Computed values

[DFT (r2SCAN)] Sb on the Si site at the coincidence interface between B20 CoSi(001) and Ti-terminated TiN(111), area per solute 1.15 nm², supercell with 6:15 surface cells, rotation angle 0°, in-plane strains in TiN of 1.5% and -2.4% (remark: this method missed its lab check; an idealized interface, with no sites tried inside the TiN; the host has moments that may be an artifact; the interface was relaxed in a higher electronic state; the conductor would break within itself first): Rice-Wang embrittlement energy per solute atom, signed negative for embrittlers and positive for cohesion enhancers, solute ending up on the TiN fracture surface = -1.26 eV, solute-induced change in the work of separation per unit area, with the solute left on the TiN fracture surface = -0.18 J/m²
[LAK on r2SCAN geometries] amorphous In-Ga-Zn oxide (In:Ga:Zn = 1:2:1), O atom (bonded to 2 In, 1 Ga and 1 Zn; 3.10 Å from the defect) at an O vacancy holding two H (charge 0; as two H on metals; the missing O was bonded to 3 In; nearest metals In at 2.1 Å, In at 2.1 Å, In at 2.1 Å, Ga at 3.2 Å and Zn at 3.7 Å) (remark: such values missed their lab check; a learned potential made the glass): oxygen-17 quadrupolar coupling C_Q = 1.89 MHz
[optB88-vdW//rev-vdW-DF2] adsorbed Ti(HBr)NBr2 on N/Ti-terminated TiN(100) (remark: the same calculation in rev-vdW-DF2 missed its lab check; a bond is so stretched that an adsorbate may be little more than its pieces; some starts fell apart, so it may be short-lived): formation energy taking Ti(s), HBr(g), NH3(g) and H2(g) as the reference states = -5.62 eV
[r2SCAN+rVV10] clean W(110), reaction Hf(OiPr)4 → C12H27HfO4* + H* (by C-H scission; Hf(OiPr)4 = tetraisopropoxohafnium) at a full inhibitor layer of bis(dimethylamino)dimethylsilane (bound by SiMe2(NMe2)2 → SiC4H12N* + C2H6N*; 1.3 per nm²), surface cell area 1.48 nm² (remark: an unconfirmed saddle; the inhibitors move aside, over an unknown barrier): r‡(C–H) for the reacting atoms = 1.52 Å, r‡(H–W) for the reacting atoms = 2.34 Å, r‡(C–W) for the reacting atoms = 2.44 Å
[DFT (r2SCAN)] amorphous ternary oxide containing indium and zinc in a mole ratio of 1 to 5, Zn atom (neighbours O at 1.88 and 1.89 Å; nearest metal Zn at 2.48 Å; 2.3 Å from the defect) with the most spin in its sphere at an O vacancy (charge +1; the missing O was bonded to 1 In and 3 Zn; nearest metals Zn at 1.7 Å, Zn at 2.3 Å, Zn at 2.4 Å, In at 2.6 Å and Zn at 3.3 Å) (remark: not checked against measurements; a learned potential made the glass; the isotropic part lacks core polarization; this form is never the stable one in HSE06): ⁶⁷Zn isotropic hf coupling = 321 MHz, principal ⁶⁷Zn HFCC (smallest in magnitude) = 310 MHz, intermediate-magnitude principal value of the ⁶⁷Zn hyperfine tensor = 315 MHz, principal value of A(⁶⁷Zn) with the largest magnitude = 340 MHz
[r2SCAN+rVV10] Si substituting for Ni at the coincidence interface of NiAl(110) with two sheets of graphene, substituting on the most compressed Ni site, one solute atom per 1.04 nm², matched at 9:20 surface cells, rotated by 30°, graphene strained by 0.8% and -1.2% (remark: not checked against measurements; an idealized interface, with no sites tried inside the graphene; a lower, rearranged form isn't counted): energy change on moving the solute from a substitutional site in bulk NiAl to the segregation site = -0.58 eV
[rev-vdW-DF2//r2SCAN+rVV10] fivefold-coordinated site on ScF3(100), reaction Sc* + 3 F* + 2 Al(CH3)3(g) → Sc vacancy + ScF(CH3)2(g) + 2 AlF(CH3)2(g) at a top Sc atom (originally bonded to 5 F), 1.62 nm² supercell (remark: r2SCAN+rVV10 missed its lab check on which materials etch; the vacancy's form may be peculiar to r2SCAN+rVV10): ΔE_rxn per atom removed (overall reaction) = 6.12 eV
[r2SCAN + Landauer transport] fcc Cu Σ27 (1 -4 1)/(-11 -4 5) asymmetric grain boundary (θ = 35.4°) with interstitial O, MLIP stability rank 2/91 (rank 1 most stable), solute coverage 1.23 atoms/nm² (remark: this method missed its lab check on pure metals' clean boundaries): ΔγGB (specific resistance change from the clean GB) = 0.128 fΩ m², specific resistance (resistance × area) = 0.295 fΩ m², 1 − T̄ (T̄ = mean electron transmission probability) = 25.0 %, G/A (Landauer) = 0.8477 ×10¹⁵ S/m²
[CCSD(T)//ωB97X-D3(BJ)] gas-phase DEA reaction CH3I + e⁻ → CH2I⁻ + H (remark: not checked against measurements): thermochemical threshold Eth(0 K) = 3.15 eV
[DFT (r2SCAN)] SiC (F-43m, No. 216), substitutional Tl on the Si sublattice at an anti-phase boundary on (110), with an in-plane translation away from the ideal structure, q = -1 (remark: not checked against measurements; the reference site may not be converged): segregation energy at the site closest to the fault plane (negative = bound) = 0.022 eV, minimum segregation energy among sites near the fault, negative if attractive = -0.324 eV
[ωB97X-D3(BJ)] an intermediate of the gas-phase ligand exchange TaCl5 + BH3 → TaHCl4 + BH2Cl, singlet, with both the old and the new bonds: entropy relative to the separated reactants at 298 K and 1 bar = -142.9 J/(mol K), bond length d_Ta–B of the additional bond between the two reacting species = 2.71 Å, MBO of the extra Ta–B bond between the two reactants = 0.21, sum of Hirshfeld charges on the atoms of the first reactant = 0.18 e
[r2SCAN+rVV10 on rescaled PBEsol geometries] CoSi2, type-B ledge (close-packed, with a triangular microfacet as its riser) on the (111)-oriented surface, fluorite structure, unreconstructed, full Si-Co-Si trilayer termination, single-layer step on vicinal (221), terrace width 10.8 Å, second most stable edge in PBEsol at midpoint chemical potentials, lowest-coordinated edge atom 4-fold Si, 1 excess Si per period relative to bulk and terraces (remark: this method missed its lab check): step-edge formation energy per repeat (Δμ at the centre of the window between the elemental limits) = 1155 meV, formation energy per unit length of step edge (chemical potentials centered between the pure-element bounds) = 307.7 meV/Å, step formation energy per period in the Co-rich limit (μ_Co of pure Co) = 1479 meV, step formation energy per period in the Si-rich limit (μ_Si of pure Si) = 830 meV
[rev-vdW-DF2] the reaction CH2C(C)C* + O* → CHC(C)C* + OH* on Ru(10-15) (remark: this method missed its lab check): Ea relative to separately adsorbed reactants = 2.05 eV
[DFT-PBEsol] 5-atom silver cluster on the (111) surface of silicon, each top Si atom capped by one H, putative global minimum, unreacted with the surface (remark: the same calculation in r2SCAN+rVV10 missed its lab check; the flat form isn't level): energy gain per atom on clustering of isolated adatoms (positive if clustering is favorable) = 0.83 eV, energy per metal atom referenced to the bulk phase of the metal = 1.32 eV, mean adsorption energy per atom relative to free atoms (positive = exothermic) = 1.76 eV, splitting energy into 3-atom + 2-atom adsorbed clusters = 1.29 eV
[scalar-relativistic PBE0] Be–Ni pair (neutral atoms, isolated), lowest-energy state found, with respect to the isolated atoms (remark: not checked against measurements): pair interaction energy at an interatomic distance of 0.8 Å = 43.18 eV, pair interaction energy at an interatomic distance of 0.9 Å = 24.77 eV, pair interaction energy at an interatomic distance of 1 Å = 14.38 eV, pair interaction energy at an interatomic distance of 1.1 Å = 8.293 eV, pair interaction energy at an interatomic distance of 1.2 Å = 4.576 eV, pair interaction energy at an interatomic distance of 1.3 Å = 2.243 eV
[transition-state theory on r2SCAN+rVV10 (no better than guessing on published processes)] bare W(110) versus β-Si3N4(0001) with 6.0 OH and 6.0 NH per nm², initial uptake of tetrakis(dimethylamido)hafnium after the inhibitor aniline (100 Pa; a full layer wherever it stays), precursor at 10 Pa (remark: this method missed its lab check on sticking probabilities; first steps on ideal surfaces, not a film's selectivity; the slab has a lower form; this approach missed its lab check on selectivity; uptake on W(110) is rough): decades of uptake selectivity, W(110) over hydroxylated Si3N4, at 150 °C = -3.9, decades of uptake selectivity, W(110) over hydroxylated Si3N4, at 250 °C = -5.2, decades of uptake selectivity, W(110) over hydroxylated Si3N4, at 350 °C = -5.9